At the DFT (r2SCAN) level, As substituting for Se in CdHgSe2 (space group I-42d) (1 in 16) shows a theoretical gap between filled and empty levels of 0.000 eV. According to r²SCAN+D3(BJ), V_Sb⁰ in AgBa2SbO6 (space group I4/m) (50 atoms per supercell) has a theoretical gap between filled and empty levels of 0.154 eV. According to DFT-PBEsol, Cl_i⁰ in VCaRbCl6 (space group P312) (27 atoms per supercell) has a theoretical gap between filled and empty levels of 0.000 eV. At the hybrid DFT (HSE06) level, Mg_In (next to 1 P and 3 Sb) in ordered In0.4Al0.6P0.6Sb0.4 (space group R3m) (sublattice concentration 1/8) shows a theoretical gap between filled and empty levels of 0.000 eV. At the hybrid DFT (HSE06) level, Ge substituting for As (next to 2 Ga and 2 In) in In3GaAs3Sb (space group Pmm2) (1 in 12) shows a theoretical gap between filled and empty levels of 0.000 eV. At the DFT (r2SCAN) level, Nb substituting for Sc in ScZrRuIn (space group P4mm) (1 in 8) shows a theoretical gap between filled and empty levels of 0.000 eV. At the rev-vdW-DF2 level, Pb_Si in orthorhombic silicon disulfide (dopant: Pb, 25%) shows a theoretical gap between filled and empty levels of 1.114 eV. According to hybrid DFT (HSE06), W_La in double perovskite La2MgGeO6 (sublattice concentration 1/6) has a theoretical gap between filled and empty levels of 2.876 eV, a net spin moment of the cell of 3 μB and a largest spin moment on one atom of 2.275 μB.